First-principles data

Task: estimate the PET-MAD (a learned potential) result for the Σ3(112) grain boundary of molybdenum with solute O in interstice 3.
Answer: segregation energy per defect -1.67 eV, boundary energy -1.61 J/m² and excess volume 0.564 Å

Task: estimate the PET-MAD (a learned potential) result for Si hopping along O-Si⁴⁺-O at a Si(001)/SiO2 interface, model A (around 18: Si-O-Si 144° and 154°) at +0.7% strain.
Answer: energy change in the hop 1.17 eV and migration barrier 1.82 eV

Task: estimate the the mean of r2SCAN and BEEF-vdW result for oxygen on a monolayer of Ir on Os on Re(0001) at -5% strain.
Answer: O adsorption energy at 1/4 ML -1.34 eV, O adsorption energy from 1/4 to 1/2 ML -0.876 eV, change in work function at 1/4 ML 0.45 eV, upright O vibration at 1/4 ML 523 cm⁻¹ and energy of swapping the top two layers under oxygen -0.28 eV/atom

Q: What does r2SCAN (VASP, relaxed) give for sample 26 of silicon contacted by amorphous Ti0.50Si0.50 with the Si atom at site 2 of plane 2 (adjacent to 1 Ti and 4 Si) replaced by S?
A: The segregation energy from the bulk is -1.33 eV, the shift of the electron barrier is -0.0784 eV and the volume added by the dopant is 4.43 Å³.

Task: estimate the r2SCAN (CP2K, on a learned potential's structure) result for the Rh Σ5(210) grain boundary with O at interstitial site 1.
Answer: specific resistance 0.7711 fΩ m²

Task: estimate the PET-MAD (a learned potential) result for the molybdenum Σ5(100) twist boundary with interstitial boron at site 1.
Answer: segregation energy per defect -2.32 eV, boundary energy 1.36 J/m² and excess volume 0.262 Å

Q: What does HSE06 with spin–orbit coupling give for an amorphous Ti0.50Si0.50 contact on Si (sample 8) with P in place of the Si atom at site 13 in the film (adjacent to 6 Ti and 1 Si)?
A: The segregation energy from the bulk is -1.48 eV and the shift of the electron barrier is -0.0135 eV.

Task: estimate the PET-MAD (a learned potential) result for Ge hopping along O-Si⁴⁺-O at a Si(001)/SiO2 interface, model A (around 3: Si-O-Si 124° and 162°).
Answer: formation energy relative to the atom in crystalline Si 4.40 eV and energy change in the hop -0.0894 eV